Simulation summary

Task: estimate the r2SCAN result for Sr₆Zn₂Bi [Immm, no. 71].
Answer: plasma frequency 1.80 eV, RMS Fermi velocity 2.86 ×10⁵ m/s, product of resistivity and mean free path 49.9 ×10⁻¹⁶ Ω m², minimum plasma energy ħω_p 1.51 eV, ħω_p (max) 2.07 eV and electrical resistivity times electron mean free path (ρ·λ) for transport along the best axis 40.1 ×10⁻¹⁶ Ω m²

Task: estimate the r2SCAN result for Y₂Al₂Ge₂C [I4/mmm, no. 139].
Answer: plasma frequency 2.57 eV, RMS Fermi velocity 6.51 ×10⁵ m/s, product of resistivity and mean free path 50.3 ×10⁻¹⁶ Ω m², minimum plasma energy ħω_p 2.29 eV, ħω_p (max) 2.70 eV and electrical resistivity times electron mean free path (ρ·λ) for transport along the best axis 46.0 ×10⁻¹⁶ Ω m²

Q: What does r2SCAN give for Mn₃Pd₁₂Ga [P4/mmm, no. 123]?
A: The plasma frequency is 4.75 eV, the RMS Fermi velocity is 3.80 ×10⁵ m/s, the product of resistivity and mean free path is 9.99 ×10⁻¹⁶ Ω m², the minimum plasma energy ħω_p is 4.49 eV, the ħω_p (max) is 4.88 eV and the electrical resistivity times electron mean free path (ρ·λ) for transport along the best axis is 9.43 ×10⁻¹⁶ Ω m².

Task: estimate the r2SCAN result for LaRh₂Sb [Pnma, no. 62].
Answer: plasma frequency 2.64 eV, RMS Fermi velocity 3.38 ×10⁵ m/s, product of resistivity and mean free path 25.9 ×10⁻¹⁶ Ω m², minimum plasma energy ħω_p 1.79 eV, ħω_p (max) 3.60 eV and electrical resistivity times electron mean free path (ρ·λ) for transport along the best axis 15.5 ×10⁻¹⁶ Ω m²

Q: What does r²SCAN+U give for Yb2CoRuO6 [P-1]?
A: The plasma frequency is 0.67 eV, the RMS Fermi velocity is 0.43 ×10⁵ m/s, the product of resistivity and mean free path is 51.7 ×10⁻¹⁶ Ω m², the minimum plasma energy ħω_p is 0.34 eV, the ħω_p (max) is 0.86 eV and the electrical resistivity times electron mean free path (ρ·λ) for transport along the best axis is 33.2 ×10⁻¹⁶ Ω m².

Task: estimate the r2SCAN result for KCo₂As₂ [I4/mmm, no. 139].
Answer: plasma frequency 3.14 eV, RMS Fermi velocity 4.55 ×10⁵ m/s, product of resistivity and mean free path 23.3 ×10⁻¹⁶ Ω m², minimum plasma energy ħω_p 1.40 eV, ħω_p (max) 3.72 eV and electrical resistivity times electron mean free path (ρ·λ) for transport along the best axis 16.6 ×10⁻¹⁶ Ω m²

Task: estimate the r²SCAN+rVV10 result for ZrSnSe₄ [Pmn2₁, no. 31].
Answer: plasma frequency 1.03 eV, RMS Fermi velocity 2.56 ×10⁵ m/s, product of resistivity and mean free path 128 ×10⁻¹⁶ Ω m², minimum plasma energy ħω_p 0.89 eV, ħω_p (max) 1.14 eV and electrical resistivity times electron mean free path (ρ·λ) for transport along the best axis 123 ×10⁻¹⁶ Ω m²

Q: What does r2SCAN give for Sc₃PdAuIn₃ [P-6, no. 174]?
A: The plasma frequency is 4.03 eV, the RMS Fermi velocity is 4.74 ×10⁵ m/s, the product of resistivity and mean free path is 15.3 ×10⁻¹⁶ Ω m², the minimum plasma energy ħω_p is 3.02 eV, the ħω_p (max) is 5.51 eV and the electrical resistivity times electron mean free path (ρ·λ) for transport along the best axis is 8.78 ×10⁻¹⁶ Ω m².

Task: estimate the r2SCAN result for Hf₂MnFe₅B₂ [P4/mbm, no. 127].
Answer: plasma frequency 2.66 eV, RMS Fermi velocity 2.52 ×10⁵ m/s, product of resistivity and mean free path 22.6 ×10⁻¹⁶ Ω m², minimum plasma energy ħω_p 1.75 eV, ħω_p (max) 3.88 eV and electrical resistivity times electron mean free path (ρ·λ) for transport along the best axis 11.6 ×10⁻¹⁶ Ω m²

Q: What does r2SCAN give for Hf₄MnN₂ [Cmcm, no. 63]?
A: The plasma frequency is 2.55 eV, the RMS Fermi velocity is 3.08 ×10⁵ m/s, the product of resistivity and mean free path is 25.5 ×10⁻¹⁶ Ω m², the minimum plasma energy ħω_p is 1.32 eV, the ħω_p (max) is 3.86 eV and the electrical resistivity times electron mean free path (ρ·λ) for transport along the best axis is 11.7 ×10⁻¹⁶ Ω m².

Task: estimate the r2SCAN result for SrZnGa₂Al [I-4m2, no. 119].
Answer: plasma frequency 4.90 eV, RMS Fermi velocity 8.95 ×10⁵ m/s, product of resistivity and mean free path 19.3 ×10⁻¹⁶ Ω m², minimum plasma energy ħω_p 3.30 eV, ħω_p (max) 5.54 eV and electrical resistivity times electron mean free path (ρ·λ) for transport along the best axis 15.6 ×10⁻¹⁶ Ω m²

Q: What does r2SCAN give for Sr₄Zn₃In [Pmm2, no. 25]?
A: The plasma frequency is 3.45 eV, the RMS Fermi velocity is 4.25 ×10⁵ m/s, the product of resistivity and mean free path is 19.1 ×10⁻¹⁶ Ω m², the minimum plasma energy ħω_p is 1.98 eV, the ħω_p (max) is 4.26 eV and the electrical resistivity times electron mean free path (ρ·λ) for transport along the best axis is 12.7 ×10⁻¹⁶ Ω m².

Task: estimate the r2SCAN result for FeNb2Se4 [C2/m].
Answer: plasma frequency 1.47 eV, RMS Fermi velocity 2.35 ×10⁵ m/s, product of resistivity and mean free path 58.0 ×10⁻¹⁶ Ω m², minimum plasma energy ħω_p 0.95 eV, ħω_p (max) 1.88 eV and electrical resistivity times electron mean free path (ρ·λ) for transport along the best axis 38.4 ×10⁻¹⁶ Ω m²

Task: estimate the r2SCAN result for LaCr2Si2C [P4/mmm].
Answer: plasma frequency 2.13 eV, RMS Fermi velocity 2.42 ×10⁵ m/s, product of resistivity and mean free path 29.0 ×10⁻¹⁶ Ω m², minimum plasma energy ħω_p 2.06 eV, ħω_p (max) 2.17 eV and electrical resistivity times electron mean free path (ρ·λ) for transport along the best axis 26.3 ×10⁻¹⁶ Ω m²

Q: What does r2SCAN give for SmZn₁₂ [I4/mmm, no. 139]?
A: The plasma frequency is 5.76 eV, the RMS Fermi velocity is 10.6 ×10⁵ m/s, the product of resistivity and mean free path is 16.3 ×10⁻¹⁶ Ω m², the minimum plasma energy ħω_p is 5.05 eV, the ħω_p (max) is 6.97 eV and the electrical resistivity times electron mean free path (ρ·λ) for transport along the best axis is 11.4 ×10⁻¹⁶ Ω m².

Task: estimate the r2SCAN result for CaMg₂Pt [Pnma, no. 62].
Answer: plasma frequency 3.85 eV, RMS Fermi velocity 4.89 ×10⁵ m/s, product of resistivity and mean free path 17.3 ×10⁻¹⁶ Ω m², minimum plasma energy ħω_p 3.39 eV, ħω_p (max) 4.13 eV and electrical resistivity times electron mean free path (ρ·λ) for transport along the best axis 15.0 ×10⁻¹⁶ Ω m²

Q: What does r2SCAN give for Ca₃GaSn₁₂ [P4/mmm, no. 123]?
A: The plasma frequency is 4.80 eV, the RMS Fermi velocity is 7.68 ×10⁵ m/s, the product of resistivity and mean free path is 18.3 ×10⁻¹⁶ Ω m², the minimum plasma energy ħω_p is 4.52 eV, the ħω_p (max) is 4.93 eV and the electrical resistivity times electron mean free path (ρ·λ) for transport along the best axis is 16.7 ×10⁻¹⁶ Ω m².

Task: estimate the r2SCAN result for Hf₆C₂ON₃ [C2/m, no. 12].
Answer: plasma frequency 5.09 eV, RMS Fermi velocity 7.42 ×10⁵ m/s, product of resistivity and mean free path 15.1 ×10⁻¹⁶ Ω m², minimum plasma energy ħω_p 4.22 eV, ħω_p (max) 6.31 eV and electrical resistivity times electron mean free path (ρ·λ) for transport along the best axis 10.1 ×10⁻¹⁶ Ω m²

Task: estimate the r2SCAN result for CuAuZn2 [I-4m2].
Answer: plasma frequency 7.85 eV, RMS Fermi velocity 12.5 ×10⁵ m/s, product of resistivity and mean free path 10.4 ×10⁻¹⁶ Ω m², minimum plasma energy ħω_p 6.35 eV, ħω_p (max) 8.50 eV and electrical resistivity times electron mean free path (ρ·λ) for transport along the best axis 9.26 ×10⁻¹⁶ Ω m²

Task: estimate the r2SCAN result for La₂Rh₂Zn₁₅ [R-3m, no. 166].
Answer: plasma frequency 3.37 eV, RMS Fermi velocity 4.43 ×10⁵ m/s, product of resistivity and mean free path 20.8 ×10⁻¹⁶ Ω m², minimum plasma energy ħω_p 2.94 eV, ħω_p (max) 4.11 eV and electrical resistivity times electron mean free path (ρ·λ) for transport along the best axis 15.4 ×10⁻¹⁶ Ω m²

Task: estimate the r2SCAN result for La₂Mg₄NiPt [Amm2, no. 38].
Answer: plasma frequency 3.07 eV, RMS Fermi velocity 3.78 ×10⁵ m/s, product of resistivity and mean free path 21.9 ×10⁻¹⁶ Ω m², minimum plasma energy ħω_p 2.02 eV, ħω_p (max) 4.08 eV and electrical resistivity times electron mean free path (ρ·λ) for transport along the best axis 13.7 ×10⁻¹⁶ Ω m²

Q: What does r2SCAN give for YTi₂Nb [P4/mmm, no. 123]?
A: The plasma frequency is 3.13 eV, the RMS Fermi velocity is 2.63 ×10⁵ m/s, the product of resistivity and mean free path is 13.9 ×10⁻¹⁶ Ω m², the minimum plasma energy ħω_p is 2.98 eV, the ħω_p (max) is 3.39 eV and the electrical resistivity times electron mean free path (ρ·λ) for transport along the best axis is 12.7 ×10⁻¹⁶ Ω m².

Task: estimate the r²SCAN+rVV10 result for LiPaTiSe4 [Imma].
Answer: plasma frequency 0.93 eV, RMS Fermi velocity 1.54 ×10⁵ m/s, product of resistivity and mean free path 95.7 ×10⁻¹⁶ Ω m², minimum plasma energy ħω_p 0.58 eV, ħω_p (max) 1.35 eV and electrical resistivity times electron mean free path (ρ·λ) for transport along the best axis 51.9 ×10⁻¹⁶ Ω m²

Task: estimate the r2SCAN result for Zr₃Zn [Pmma, no. 51].
Answer: plasma frequency 2.87 eV, RMS Fermi velocity 3.06 ×10⁵ m/s, product of resistivity and mean free path 20.0 ×10⁻¹⁶ Ω m², minimum plasma energy ħω_p 1.87 eV, ħω_p (max) 3.34 eV and electrical resistivity times electron mean free path (ρ·λ) for transport along the best axis 15.3 ×10⁻¹⁶ Ω m²

Task: estimate the r2SCAN result for VW3P8 [Cm].
Answer: plasma frequency 2.09 eV, RMS Fermi velocity 3.11 ×10⁵ m/s, product of resistivity and mean free path 39.3 ×10⁻¹⁶ Ω m², minimum plasma energy ħω_p 1.62 eV, ħω_p (max) 2.76 eV and electrical resistivity times electron mean free path (ρ·λ) for transport along the best axis 25.0 ×10⁻¹⁶ Ω m²

Task: estimate the r2SCAN result for ScRu₂Si [Cmcm, no. 63].
Answer: plasma frequency 4.22 eV, RMS Fermi velocity 4.74 ×10⁵ m/s, product of resistivity and mean free path 13.8 ×10⁻¹⁶ Ω m², minimum plasma energy ħω_p 2.34 eV, ħω_p (max) 6.38 eV and electrical resistivity times electron mean free path (ρ·λ) for transport along the best axis 6.62 ×10⁻¹⁶ Ω m²

Q: What does r2SCAN give for La2Pd6As3 [P-62m]?
A: The plasma frequency is 2.56 eV, the RMS Fermi velocity is 3.78 ×10⁵ m/s, the product of resistivity and mean free path is 30.0 ×10⁻¹⁶ Ω m², the minimum plasma energy ħω_p is 2.47 eV, the ħω_p (max) is 2.73 eV and the electrical resistivity times electron mean free path (ρ·λ) for transport along the best axis is 24.6 ×10⁻¹⁶ Ω m².

Task: estimate the r2SCAN result for Pd₆InSb [P4/mmm, no. 123].
Answer: plasma frequency 2.53 eV, RMS Fermi velocity 5.25 ×10⁵ m/s, product of resistivity and mean free path 43.0 ×10⁻¹⁶ Ω m², minimum plasma energy ħω_p 2.45 eV, ħω_p (max) 2.57 eV and electrical resistivity times electron mean free path (ρ·λ) for transport along the best axis 41.9 ×10⁻¹⁶ Ω m²

Task: estimate the r2SCAN result for TiNbIn [C2/m, no. 12].
Answer: plasma frequency 2.99 eV, RMS Fermi velocity 2.94 ×10⁵ m/s, product of resistivity and mean free path 18.1 ×10⁻¹⁶ Ω m², minimum plasma energy ħω_p 2.26 eV, ħω_p (max) 3.91 eV and electrical resistivity times electron mean free path (ρ·λ) for transport along the best axis 10.9 ×10⁻¹⁶ Ω m²

Task: estimate the r2SCAN result for ScAg₂Au₈ [C2/m, no. 12].
Answer: plasma frequency 4.81 eV, RMS Fermi velocity 7.41 ×10⁵ m/s, product of resistivity and mean free path 17.0 ×10⁻¹⁶ Ω m², minimum plasma energy ħω_p 4.53 eV, ħω_p (max) 5.06 eV and electrical resistivity times electron mean free path (ρ·λ) for transport along the best axis 15.5 ×10⁻¹⁶ Ω m²

Q: What does r2SCAN give for La2CeYN4 [P2/m]?
A: The plasma frequency is 3.00 eV, the RMS Fermi velocity is 3.79 ×10⁵ m/s, the product of resistivity and mean free path is 22.1 ×10⁻¹⁶ Ω m², the minimum plasma energy ħω_p is 2.62 eV, the ħω_p (max) is 3.21 eV and the electrical resistivity times electron mean free path (ρ·λ) for transport along the best axis is 20.2 ×10⁻¹⁶ Ω m².

Q: What does r2SCAN give for Mg₄Al₃ [C2/m, no. 12]?
A: The plasma frequency is 7.94 eV, the RMS Fermi velocity is 11.2 ×10⁵ m/s, the product of resistivity and mean free path is 9.22 ×10⁻¹⁶ Ω m², the minimum plasma energy ħω_p is 7.15 eV, the ħω_p (max) is 8.59 eV and the electrical resistivity times electron mean free path (ρ·λ) for transport along the best axis is 8.15 ×10⁻¹⁶ Ω m².